According to r2SCAN+rVV10, a freestanding (001)-oriented rutile GeO2 (P42/mnm) film 16 cation layers thick (pristine surface) (remark: not checked against measurements) has an effective coordination number in cation layer 7 (counted from the surface, mean of both faces) of 6.0 and an effective coordination number in cation layer 8 (counted from the surface, mean of both faces) of 6.0.

According to r2SCAN+rVV10, a free-standing (011) film of 8 cation layers cut from polar orthorhombic (Pca21) Hf0.5Zr0.5O2 (polar axis c, Hf and Zr in alternate planes, with 4 H2O taken up on each face per 37 Å² cell) (remark: not checked against measurements) has an effective coordination number in cation layer 7 (counted from the polarization's positive face) of 6.6 and an effective coordination number in cation layer 8 (counted from the polarization's positive face) of 6.5.

At the r2SCAN+rVV10 level, a free-standing (101) slab of polar orthorhombic (Pca21) ZrO2 with 8 cation layers (polar axis along c, uptake of 1 HCl per face per 37 Å² cell, face polarity as cut) (remark: not checked against measurements; the film left that phase as it relaxed, and what it became depends on the search) shows an effective coordination number in cation layer 7 (counted from the polarization's positive face) of 6.0 and an effective coordination number in cation layer 8 (counted from the polarization's positive face) of 5.8.

According to r2SCAN+rVV10, a free-standing (101) slab of polar orthorhombic (Pca21) HfO2 with 8 cation layers (polar axis c, with 1 × (O²⁻ added on the positive face and O²⁻ taken off on the negative face) per 36 Å² cell) (remark: not checked against measurements) has an effective coordination number in cation layer 7 (counted from the polarization's positive face) of 6.2 and an effective coordination number in cation layer 8 (counted from the polarization's positive face) of 4.6.

According to r2SCAN+rVV10, a freestanding corundum-type Al2O3 (α phase, R-3c) nanosheet with (01-12) faces and a thickness of 14 cation layers (indices in the a, b, c = 4.8, 4.8, 13.0 Å setting, adsorbate-free) (remark: not checked against measurements) has an effective coordination number in cation layer 7 (counted from the surface, mean of both faces) of 5.8.

At the r2SCAN+rVV10 level, a free-standing (0001) film of 7 cation layers cut from wurtzite (P63mc) AlN (bare) (remark: not checked against measurements; it may have no barrier to the lower form; only metastable) shows an effective coordination number in cation layer 7 (counted from the polarization's positive face) of 3.8.